Calculated properties

GaN [P63mc], wurtzite structure, in compression along [10-10], other stresses relaxed | r²SCAN | separation of the gallium–nitrogen neighbours most extended by the load at 0% applied compressive strain 1.949 Å | separation of the gallium–nitrogen neighbours most extended by the load at 0.8% applied compressive strain 1.946 Å | separation of the gallium–nitrogen neighbours most extended by the load at 2% applied compressive strain 1.943 Å | separation of the gallium–nitrogen neighbours most extended by the load at 4% applied compressive strain 1.939 Å | separation of the gallium–nitrogen neighbours most extended by the load at 6% applied compressive strain 1.936 Å | separation of the gallium–nitrogen neighbours most extended by the load at 8% applied compressive strain 1.934 Å